Simulation summary

Within PET-OMat-S (machine-learned potential), Sc6FeRu8Sn3 (Cm) (close pair) is found to have a pair interaction energy (negative = attractive) of -0.242 eV.

Within CHGNet 0.3.0 (machine-learned potential), triclinic SrMo6PS7 (P1) (closely spaced dopants) (remark: doubtful: the cells may differ in a second way, such as a distortion that only some of them made, so their differences needn't come from the stated change) is found to have a pair interaction energy (negative = attractive) of -0.302 eV.